compound; symmetry; case; theory; remark; average spacing between adjacent layers [Å]
WMoS2Se2; Cm; -; PBE+D3(BJ); -; 6.205
BeCl2; P-3m1; sheet, 4 layers; PBE+D3(BJ); doubtful; 5.751